Calculated properties

rutile TiO2 [P42/mnm], Mg on Ti's site, net spin 0 μB at charge 0 and 1 μB at charge -1, in a metastable form at charge -1 / HSE06 hybrid DFT (remark: the same atoms are lower as another defect; one charge is never the lowest (negative U); depends on the cell's size) / acceptor level (0/−1) above E_v 3.00 eV / acceptor level (0/−1) below E_c 0.42 eV
interstitial Ag in Si-rich a-SiN:H (13 at.% H), averaged over the lowest-energy site in each cell / r2SCAN meta-GGA (remark: not checked against measurements; the glass is a bond-switching model) / transition level (+1/−1) above E_v 1.12 eV
o-HfO₂ [Pca2₁], indium-for-hafnium substitution (InHf), spin magnetic moments of 0 and 1 μB in charge states -1 and -2, respectively / HSE06 hybrid DFT (remark: one charge is never the lowest (negative U); the host itself traps this carrier about as well) / double acceptor level (−1/−2) above E_v 6.04 eV / double acceptor level (−1/−2) below E_c 0.05 eV
rutile GeO₂ [P4₂/mnm], phosphorus-for-oxygen substitution (PO) / r2SCAN with HSE06 band edges (remark: an unsure finite-size correction; the host's gap may be too narrow; this method missed its lab check) / transition level (+7/+5) above E_v 0.78 eV / transition level (+7/+5) below E_c 2.97 eV